Formula, Symmetry, Case, Theory, Remark, Result, experiment
Sn3CdO4, C2/m, -, rev-vdW-DF2, -, E_form -1.25 eV/atom, -
fluorite-type SnO2, Fm-3m, -, DFT-PBEsol, without LO-TO splitting, highest optical phonon frequency at Γ 517 1/cm, "SnO2 (rutile, P42/mnm): highest zone-centre phonon 776 cm⁻¹ (single crystal, B2g, Raman)"
ordered Si0.5Ge0.5, P2/c, -, DFT-PBEsol, -, volume 17.2 Å3/atom, -
Zn2SnGeO6, R3, +3% biaxial strain in the (10-10) plane, SevenNet-0 (machine-learned potential), -, "strain-induced change in total energy 16.59 meV per atom; average in-plane normal stress (+ tensile, − compressive) 7.926 GPa", -
Ge3SiO8, C2/m, -, DFT-r2SCAN, -, computed bandgap 3.11 eV, -
ScCo3P2, P6/mmm, +3.6% shear strain between [1-100] and [0001], DFT-PBE, -, magnetization M 0.02 μ_B/atom, -
KCuVN2, P-4m2, -1% biaxial strain in the (001) plane, DFT-PBEsol, -, volume 14.7 Å3/atom, -
fluorite-type CoSi2, Fm-3m, -0.8% biaxial strain in the (001) plane, DFT-PBEsol, without LO-TO splitting, highest optical phonon frequency at Γ 350 1/cm, -
BiCrMoO6, P4_2nm, -, DFT-r2SCAN, -, max. atomic spin moment ms 2.840 Bohr magnetons, -
rock salt AgF, Fm-3m, -, PBE+D3, doubtful; without LO-TO splitting, highest optical phonon frequency at Γ 152 1/cm, zone-centre TO phonon 176 cm⁻¹ (low temperature)
cubic PbTiO3, Pm-3m, -, DFT-HSE06, -, computed minimum vertical band gap 2.765 eV, -
ordered Ti0.5Hf0.5O2, Cmmm, -, DFT-PBE, -, softest optical mode frequency at q = 0 (negative if unstable) -191.2 1/cm; ⟨ε∞⟩ 6.170; static refractive index n(0) averaged over directions 2.484, "Ti0.5Hf0.5O2 (orthorhombic, Pbcn): refractive index 2.2 (film, at 550 nm, annealed, XPS Hf:Ti 0.38:0.62)"